r2SCAN, with a core hole gives Rh2P in Fm-3m (element: Rh) an average Rh 3d5/2 core-electron binding energy (CEBE) in the core-hole approach of 307.22 eV and a span of 3d5/2 XPS binding energies over all rhodium sites of 0.00 eV.
Boltzmann equation in PET-MAD, on a structure that the potential relaxed and DFT didn't predicts that Y$_{2}$Mg$_{2}$ZnN$_{4}$ in R$\bar{3}$m (temperature: 300) has a directionally averaged lattice contribution to the thermal conductivity at 300 K (MLFF + BTE) of 9.47 W/mK, a BTE-calculated κ$_{latt}$ in the direction of easiest heat flow at 300 K (ML interatomic potential) of 11.52 W/mK, a LTC in the most thermally resistive direction at 300 K from the phonon Boltzmann equation with MLIP force constants of 5.37 W/mK, a ratio of maximum to minimum directional lattice thermal conductivity at 300 K from the Boltzmann transport equation with a machine learning interatomic potential of 2.15, an average lattice thermal conductivity without isotope scattering at 300 K from the Boltzmann transport equation with a machine-learned interatomic potential of 9.74 W/mK and an average phonon broadening relative to mode frequency at 300 K from the BTE with a machine-learning force field of 1.3 %.
PBE predicts that HfTiRe$_{2}$ in Fm$\bar{3}$m has a theoretical density of 15.15 g/cm³, a decomposition energy (negative if stable) of 49 meV atom⁻¹, a cohesive energy E$_{c}$ of 7.14 eV per atom and a DOS at E$_{F}$ of 0.72 per eV per atom.
r2SCAN+rVV10 predicts that BaB$_{2}$Se$_{4}$ in Cccm has a four-phonon contribution to the total scattering rate of heat-carrying phonons at 300 K (BTE, r2SCAN) of 6 % and a LTC in the direction of easiest heat flow at 300 K from the phonon Boltzmann equation at the r2SCAN level of 7.47 W/mK.